Simulation summary

formula  symmetry  case  theory  remark  result
ScAlN2  P-6m2  -  r²SCAN  -  hole mass (harmonic mean over directions) 0.401 m_e
C2 Hf1 Si1  P3m1, no. 156  uniaxial [0001] strain of +2%  AM05  -  hole mass (harmonic mean over directions) 0.611 m_e; energy relative to the unstrained cell 2.420 meV/atom; uniaxial stress, positive in tension 3.150 GPa
KLiH2Se2  P-4m2  -  GGA-PBEsol  -  hole mass (harmonic mean over directions) 0.911 m_e
Sc4InGaN6  C2/m  -4.5% biaxial strain in the (001) plane, other dimensions held  GGA-PBE  doubtful  hole mass (harmonic mean over directions) 0.397 m_e; energy relative to the unstrained cell 77.11 meV/atom